yttrium substituted on the hafnium site at the 180° domain wall on (010) in ferroelectric Pca2_1 HfO2, with the tetragonal pattern reversed and the polar layers in register, which is locally Pbca, at -2% biaxial strain across the polar axis, charge -1, defect at (0, 0, 0) of the non-polar parent's cell, one defect per 52 Å² of wall, wall moving with oxygen crossing the cation plane by r2SCAN+rVV10 (remark: not checked against measurements) → activation energy for motion of an equal area of pristine domain wall 0.739 eV
In replacing Zn at the 180° (21-30) DW in wurtzite-phase ZnO, kinked IDB*, kink spacing 2½ cells, migrating by kink motion, charge state +1, one defect per 89 Å² of wall by HSE06 on r2SCAN+rVV10 geometries (remark: not checked against measurements) → activation energy for motion of an equal area of pristine domain wall 0.486 eV
nitrogen substituted on the oxygen site at the 180° domain wall on (010) in ferroelectric Pca2_1 HfO2, with the tetragonal pattern kept and the polar layers in register, at -2% biaxial strain across the polar axis, charge -1, defect at (0.25, 0.75, 0.25) of the non-polar parent's cell, 3-fold O site, one defect per 52 Å² of wall, wall moving with oxygen staying in its cation tetrahedron by r2SCAN+rVV10 (remark: not checked against measurements) → activation energy for motion of an equal area of pristine domain wall 0.163 eV